First-principles data

| crystal | symmetry | system | functional | remark | result |
|---|---|---|---|---|---|
| monoclinic ZrO<sub>2</sub> | - | pair made of an O vacancy and substitutional Ge on the Zr site (V<sub>O</sub>–Ge<sub>Zr</sub>), charge -2, on the O site with 3 Zr at 2.05 to 2.16 Å, atom: Ge with 2 O at 1.96 to 1.98 Å, part of the defect | DFT-r2SCAN | the vacancy's electrons may be shared out unevenly | Bader charge of Ge (ground state) 0.65 e |
| extra Co atom in porous organosilicate glass (SiCOH) with two methyl groups to three Si | - | charge state -1, averaged over the lowest-energy site in each cell | DFT-r2SCAN | the glass is a bond-switching model | Bader charge of Co 0.33 e; net spin moment 2 μB |
| RuAl | Pm-3m | unsupported nanowire of diameter 0.81 nm with its axis along [111], made, periodic Al<sub>10</sub>Ru<sub>10</sub> cell of 20 atoms, current parallel to the wire, at 300 K | RPBE on rescaled r²SCAN geometries | not checked against measurements; functionals differ widely on its moments | ballistic conductance (Fermi level shifted by -0.2 eV) 2.51 G₀; ballistic conductance (Fermi level shifted by -0.1 eV) 2.56 G₀; ballistic conductance (Fermi level shifted by +0.1 eV) 3.49 G₀; ballistic conductance (Fermi level shifted by +0.2 eV) 2.45 G₀ |
| Al_4/ML-MoS<sub>2</sub> (ML = monolayer) | - | putative global minimum, unreacted with the surface | DFT-PBEsol | the same calculation in r2SCAN+rVV10 missed its lab check | binding energy per atom against isolated adatoms (positive if bound) 0.67 eV; energy per atom relative to the bulk metal 1.49 eV; binding energy per atom against free atoms (positive if bound) 2.32 eV; energy to split into adsorbed clusters of 2 and 2 atoms 1.61 eV |
| fluorinated α-Al<sub>2</sub>O<sub>3</sub> (0001) surface with an F coverage of 15.3 nm⁻² | - | ligand transfer F* + SiCl3(CH3) → Cl* + SiFCl2(CH3), which hands Cl to a top Al atom (originally bonded to 3 O and 3 F), surface unit cell of 1.37 nm² | RPBE//r²SCAN+rVV10 | r2SCAN+rVV10 missed its lab check on barriers; a higher saddle may lie on the way; a surface atom is also pulled from its site | activation barrier (from the adsorbed state) 2.40 eV; transition-state energy (relative to the separated reactants) 2.58 eV; reverse barrier (from the adsorbed products) 0.87 eV; overall barrier (largest rise from any state to a later one, desorption included) 2.58 eV |
| dissociation of NClBr<sub>2</sub> into NBr<sub>2</sub> and Cl in the gas phase | - | - | PBE0-D3(BJ)//ωB97X-D3(BJ) | not checked against measurements | bond dissociation energy at 0 K 1.51 eV |
| C | Fd-3m | Cl on C's site, charge +1, spin 1, about C2v symmetry, nucleus: C with 4 C at 1.52 to 1.55 Å, 2.26 Å from the atom with the most spin, mean of 2 alike | DFT-HSE06 | - | principal ¹³C hyperfine value (smallest in size) 12.7 MHz; principal ¹³C hyperfine value (middle in size) 13.0 MHz; principal ¹³C hyperfine value (largest in size) 16.6 MHz; core-polarization part of the isotropic ¹³C hyperfine coupling -0.63 MHz |
| gas-phase dissociative electron attachment e⁻ + Al(NMe2)2 → Al(NMe2) + NMe2⁻ | - | - | r²SCAN-D4//ωB97X-D3(BJ) | not checked against measurements | thermochemical threshold energy at 0 K 1.66 eV |
| aqueous cleavage of the Si-O bond of Si(OSi(OH)3)F2-OSi(OH)3 (a cluster model of SiO2) by HF with H3O⁺ | - | associative route in 1 M pre-associated etchant with 3 extra explicit solvent waters | LC-ωPBE-D3(BJ)/SMD//B3LYP-D4 | this method missed its lab check; in ωB97M-V/SMD it lies below a neighboring minimum, so is no barrier from that side | Gibbs energy of the second transition state relative to the separated reactants (H transfer, 25 °C) 36.4 kJ/mol; Gibbs energy of the third transition state relative to the separated reactants (Si-O breaks, 25 °C) 41.5 kJ/mol |
| gaseous Si(OMe)3(OEt) | - | - | PBE0-D3(BJ) | - | Si-O distance (centre to ligand) 1.623 Å; intrinsic atomic orbital charge on the central Si 1.82 e; Bader charge on the central Si 3.27 e |
| parallel-plate capacitor of wurtzite-type Zn<sub>0.67</sub>Mg<sub>0.33</sub>O(0001) with both Al(111) plates grounded | - | 8 cation planes thick, ordered alloy with zigzag chains of the rarer cation, fcc Al strained to fit the film, single domain, at the interface that the polarization points away from | r²SCAN+rVV10 | not checked against measurements; an electrode reconstructed; an interface reacted | areal density of contacts from the film's Mg to the electrode's Al 7.3 per nm²; shortest length of contacts from the film's Mg to the electrode's Al 3.10 Å; mean length of contacts from the film's Mg to the electrode's Al 3.11 Å |
| ZrSi2 | Cmcm | Si vacancy, site of multiplicity 4 and symmetry m2m, lowest such form found | PBEsol + dilute-defect thermodynamics with r²SCAN vibrations | the same calculation in r2SCAN missed its lab check on diffusion in compounds | log10 of the equilibrium concentration per lattice site at 400 °C (stoichiometric crystal) -9.2; log10 of the equilibrium concentration per lattice site at 400 °C (0.2 at.% excess Si) -12.3; log10 of the equilibrium concentration per lattice site at 400 °C (0.2 at.% excess Zr) -2.2 |
| RhCl(PF3)2* + Si* → Rh(PF3)2* + SiCl* on Rh(111) | - | - | r²SCAN+rVV10//rev-vdW-DF2 | this method puts whole depositions too far uphill; the slab's lower magnetic state isn't used | reaction energy (each species adsorbed separately) 0.02 eV |
| dissociation of SiH<sub>4</sub>* into SiH<sub>3</sub>* and H* on the Si-terminated CoSi<sub>2</sub>(111) surface precovered with 16.1 Si atoms/nm² | - | 1.12 nm² surface supercell | harmonic transition-state theory on RPBE//rev-vdW-DF2 | the reactant is unbound in this method, so this means little | log10 of the forward rate constant in s⁻¹ (200 °C) 4.1; log10 of the forward rate constant in s⁻¹ (300 °C) 5.4; log10 of the forward rate constant in s⁻¹ (400 °C) 6.2 |
| the gas-phase dissociative electron attachment e⁻ + Li(O2CH) → Li + O2CH⁻ | - | - | B2GP-PLYP-D3(BJ)//ωB97X-D3(BJ) | not checked against measurements | thermochemical threshold energy at 0 K 1.82 eV |
| otherwise H-terminated Si(001)-(2×1) with rebonded SB steps | - | reaction Ge2H6(g) → GeH3* + GeH3* (dissociative adsorption) at the two atoms of the upper terrace's last dimer (bare Si and bare Si), surface cell area 4.73 nm² | HSE06-D3(BJ)//r²SCAN+rVV10 with a ωB97M-V cluster correction | r2SCAN+rVV10 missed its lab check on barriers | activation barrier (from the adsorbed state) 0.76 eV; transition-state energy (relative to the separated reactants) 0.27 eV; overall barrier (largest rise from any state to a later one) 0.76 eV |
| oxygen atom transfer between MoOCl<sub>4</sub> and CO to give MoCl<sub>4</sub> and CO<sub>2</sub> in the gas phase | - | - | r²SCAN-D4//ωB97X-D3(BJ) | the same calculation in ωB97M-V missed its lab check on activation energies; a far lower saddle may exist | activation enthalpy at 298 K (from separated reactants, triplet path) 206.8 kJ/mol |
| α-cristobalite SiO2(101) with 4.9 single silanols per nm² | - | reaction O-InMe2* + H2O → O-InMe(OH)* + CH4 (co-reactant's ligand exchange; following O-H* + InMe3 → O-InMe2* + CH4; the grafted In is bonded to one O and one OH of the surface), 1.63 nm² cell | r²SCAN+rVV10 | - | Bader charge of the reacting In atom at the transition state 1.66 e; Bader charge of the reacting C atom at the transition state -0.46 e |
| one K atom on free-standing pristine graphene | - | where it lands | r²SCAN+rVV10 | - | Bader charge of K 0.91 e; shortest K-C distance 2.95 Å |
| gas-phase dissociative electron attachment e⁻ + GaH2(OMe) → GaH2⁻ + OCH3 | - | - | CCSD(T)//ωB97X-D3(BJ) | not checked against measurements | thermochemical threshold energy at 0 K 2.94 eV |
| gaseous IrF2⁺ | - | quintet, cation of: iridium difluoride | ωB97X-D3(BJ) | - | zero-point energy 0.113 eV |
| otherwise clean (10-10) surface of β-Si<sub>3</sub>N<sub>4</sub> at an adsorbed HCl coverage of 4.5 nm⁻² | - | surface unit cell of 1.32 nm² | r²SCAN+rVV10 | a rebuilt layer, which a real surface needn't reach | highest occupied level of the slab's upper half (relative to vacuum) -6.17 eV; lowest unoccupied level of the slab's upper half (relative to vacuum) -1.49 eV |
| gas-phase reaction MoO2Br2 + Si(O)(OSiH3)2 → MoO2(OSiBr(OSiH3)2)Br | - | second reactant: a molecular model of a silanone, which is an Si=O; surface modeled: silica | ωB97X-D3(BJ) | - | Mo-Br distance (reacting bond in the first reactant) 2.38 Å; Mo-Br Mayer bond order (reacting bond in the first reactant) 1.03; Hirshfeld charge on the Mo in the first reactant 0.83 e |
| substitutional Al on the Ti site in amorphous Ru<sub>50</sub>Ti<sub>50</sub> | - | avg. over sites | RPBE on r²SCAN geometries | the same calculation in r2SCAN missed its lab check; a learned potential made the glass; only 1 site gave a value; sites were chosen for an easy hop of the host's atom | activation energy of the vacancy hop relative to Ti's own (barrier difference less binding) 0.07 eV |